First-principles data

the study of doping limits (r2SCAN+rVV10, against HSE06's band edges) run on KY2SbTe2 (space group P-3m1) finished: p-type doping limit above the valence-band top = -0.08 eV, n-type doping limit below the conduction-band bottom = -0.80 eV